Computed values

Q: What does TASK on r²SCAN geometries give for crystalline Si3Ge (P-4m2) with 7.5×10²⁰ cm⁻³ of Pb impurities at 6.25% Ge-site occupancy (long-range-ordered alloy, regularly spaced neutral dopants, constrained to the pristine r2SCAN cell, no SO coupling) (remark: the same calculation in HSE06 missed its lab check)?
A: The calculated energy gap change due to doping, between the band edges of host character is -0.114 eV.

Q: What does harmonic transition-state theory on rev-vdW-DF2 give for the surface step AlCl3* + CuI* → AlCl3I* + Cu* on the Al/Cu-terminated (001) surface of η2-CuAl, indexed with b < c < a (remark: this method missed its lab check on barriers; the barrier may be too low, as DFT didn't follow the whole path)?
A: The 200 °C forward rate constant per site at unit coverages, log10(k/s⁻¹) is -4.1, the 300 °C forward rate constant per site at unit coverages, log10(k/s⁻¹) is -1.2, the 400 °C forward rate constant per site at unit coverages, log10(k/s⁻¹) is 0.8 and the log10 of the site-normalized backward rate constant in s⁻¹ at unit coverages, 300 °C is 4.7.

Q: What does r²SCAN give for an N vacancy with added H and F near the interface of Al2O3 on GaN(0001) (1.5 Å into the GaN from interface 1, the Ga face, (0001), of GaN against Al2O3) (remark: one site in one model; its depth differs with its charge; the same calculation in HSE06 missed its lab check)?
A: The thermodynamic charge-state transition energy (+3/+1) from the valence band top of GaN is 1.24 eV.

Task: estimate the B2GP-PLYP-D3(BJ)//ωB97X-D3(BJ) result for gaseous MgCp(OSiMe3) (name: (cyclopentadienyl)(trimethylsiloxo)magnesium) (remark: not checked against measurements).
Answer: vertical ionization potential 9.07 eV, first adiabatic ionization energy (cation relaxes to a rearranged structure) 8.62 eV, AEA 0.16 eV and vertical electron detachment energy of the anion 0.98 eV

Q: What does PBEsol ΔSCF on r²SCAN+rVV10 geometries give for a surface Zn atom (bonded to 4 O, and to Cl of the adsorbate; 1.0 Å below the adsorbate-free surface's top heavy atom) beside intact adsorbed BCl3 on hydroxylated wurtzite ZnO(0001) (5.6 bridging OH/nm²) (adsorption density 0.92 nm⁻²) (remark: its lab check passed, but had no case like this; the slab has an unscreened polarization field; the slab's own field lowers the top's lines by roughly 0.2 eV against the substrate's; its calibration, in a metal, may not carry over; at best metastable, as a reacted form is lower; a bond of the surface opens)?
A: The EB(Zn 2p3/2) (adsorbate-free surface E_vac = 0, calibrated to one experimental line) is 1024.05 eV.

Task: estimate the HSE06 result for Au_C in diamond (C) (defect charge -1, total spin 1, approximate point group C3v).
Answer: total gold spin population 0.48 electrons and total carbon spin population 1.52 electrons

Q: What does HSE06 give for the La_Zr–W_Hf complex in ordered Hf0.5Zr0.5O2 in Pc (polar orthorhombic phase, Hf and Zr in alternate (001) planes, charge -3, spin 1, about C1 symmetry, nucleus: Zr with 7 O at 2.06 to 2.22 Å, 3.46 Å from the atom with the most spin)?
A: The net unpaired spin inside the atomic Voronoi polyhedron is 0.008 electrons, the PAW-sphere s spin population of the atom is 0.003 electrons and the d contribution to the site's PAW-sphere spin magnetisation is 0.005 electrons.

Q: What does binary-encounter-Bethe (BEB) theory on G0W0 levels//ωB97X-D3(BJ) give for gaseous Mg(OH)(Me-amd) (name: (N,N'-dimethylacetamidinato)(hydroxo)magnesium) (remark: not checked against measurements)?
A: The total electron impact ionisation cross-section at 70 eV is 20.3 Å², the total electron impact ionisation cross-section at 100 eV is 19.8 Å², the total electron impact ionisation cross-section at 200 eV is 15.8 Å², the total electron impact ionisation cross-section at 500 eV is 9.31 Å² and the total electron impact ionisation cross-section at 1000 eV is 5.65 Å².

Task: estimate the r²SCAN+rVV10 result for a single Ag atom adsorbed on monolayer 1T-PtS2 (remark: may depend on the cell and k-mesh).
Answer: dTS(ad–S), shortest, lowest-barrier hop 2.55 Å, vertical distance above the clean surface's outermost atom at the saddle of the minimum-barrier hop 1.79 Å, q_Bader(TS), lowest-barrier hop 0.42 e and abs(ms) of the adatom from Hirshfeld partitioning, saddle point of the lowest-barrier hop 0.12 μ_B

Task: estimate the PBEsol result for Ni solute at the (11-23)[1-100] symmetrical tilt grain boundary in hcp Ru (1 solute atom per 0.83 nm²) (remark: only its sign in r2SCAN was checked against measurements).
Answer: Rice-Wang strengthening energy per solute atom (positive = strengthening, negative = embrittling), solute in its most stable site on either fracture surface -0.56 eV

Task: estimate the r²SCAN+rVV10 result for the (010) face of orthorhombic NiSi (Pnma, b shortest), initially bare, with fluorine adsorbed at an areal density of 28.3 atoms nm⁻² (1.13 nm² supercell) (remark: a rebuilt layer, which a real surface needn't reach; the starting surface has a lower form).
Answer: ⟨q_Bader⟩, added F, CN_Si = 1 -0.85 e and d(F-Si), mean for added F bonded to 1 Si 1.575 Å

Task: estimate the r²SCAN result for a Ga atom (bonded to 4 O; 3.68 Å from the defect) at an O vacancy holding two H (charge +2; as one H on metal and a hydroxyl; the missing O was bonded to 2 In and 2 Zn; nearest metals In at 2.1 Å, In at 2.2 Å, Zn at 2.6 Å, Zn at 3.1 Å and Zn at 3.2 Å) in amorphous multicomponent oxide with In, Ga and Zn cations in a mole ratio of 2:1:3 (remark: not checked against measurements; a learned potential made the glass; without the cell's charged background, about 0.2 eV higher per unit of positive charge; with the core hole its sign may differ).
Answer: initial-state ΔBE(Ga 1s) vs. the Ga mean in the defect-free film -0.09 eV and initial-state Ga 1s core-level binding energy shift relative to the same atom in the defect-free structure 0.01 eV

Q: What does HSE06-D3(BJ)//r²SCAN+rVV10 give for the etch step SF4(g) → F (on 1 Mg) + SF3 (on 2 Mg and 1 O), with the surface's Mg-O parted (SF4 breaking its S-F bond) on bare MgO(100) (1.41 nm² cell) (remark: not checked against measurements)?
A: The reaction energy from separated reactants to product is -0.94 eV.

Task: estimate the HSE06 result for the Se_P–V_P complex in ZB InP (charge +1, spin 1/2, about C1 symmetry, nucleus: P with 4 In at 2.55 to 2.56 Å, 2.55 Å from the atom with the most spin) (remark: this charge is never the stable one).
Answer: net unpaired spin inside the atomic Voronoi polyhedron 0.071 electrons, PAW-sphere s spin population of the atom 0.007 electrons, site-projected net spin of p character (PAW sphere) 0.034 electrons and d contribution to the site's PAW-sphere spin magnetisation 0.001 electrons

Q: What does r²SCAN give for the Ga_Zr–N_O complex in monoclinic ZrO2 (charge +3, at a 3-fold site of O, C1 symmetry, local vibrational mode: the 2nd highest of 2, mainly a stretch of O-N) (remark: its lab check passed, but had no case like this)?
A: The ν_harm(¹⁵N) − ν_harm(¹⁴N) for isotopic substitution of the defect N is -20.2 cm-1 and the harmonic isotopic shift on replacing ¹⁶O with ¹⁸O at a site 1.36 Å from the defect's N is -16.2 cm-1.

Q: What does r²SCAN give for a Zn atom (bonded to 4 O; 3.16 Å from the defect) at an O vacancy (charge +2; the missing O was bonded to 2 In and 2 Zn; nearest metals Zn at 2.3 Å, Zn at 2.3 Å, In at 2.7 Å, In at 3.0 Å and Zn at 3.0 Å) in a-In-Zn-O (cation ratio In:Zn = 1:2) (remark: not checked against measurements; a learned potential made the glass; without the cell's charged background, about 0.2 eV higher per unit of positive charge; with the core hole its sign may differ)?
A: The initial-state ΔBE(Zn 1s) vs. the Zn mean in the defect-free film is 0.02 eV and the initial-state Zn 1s core-level binding energy shift relative to the same atom in the defect-free structure is -0.28 eV.